Simulation summary

Within DFT-r2SCAN, Cu3Ni3Sn2 in Pm is found to have a heat of formation of -0.1 eV per atom.

Measurements on CoAl3 (phase not stated) find a formation enthalpy of -36.4 kcal/mol (298 K). Within DFT-r2SCAN, CoAl3 in P42/mnm is found to have a heat of formation of -0.3 eV per atom.

NbNiSi in Pnma was studied in PET-OMat-S (machine-learned potential), where its heat of formation equals -0.7 eV per atom.

Nb4VC5 in C2/m was studied in r2SCAN+SOC (remark: doubtful: it includes the strain energy of another functional's geometry), where its heat of formation equals -0.6 eV per atom.